self-consistent phonons (a learned potential corrected by r²SCAN, on DFT's structure as the potential relaxed it when warm) run on Ag4AsSe4Cl (P4/n) finished: vibrational free energy at 600 K from SCPH with an r2SCAN-corrected potential = -223.3 meV atom⁻¹, σ^A (600 K, SCPH, r²SCAN-corrected ML potential) = 0.44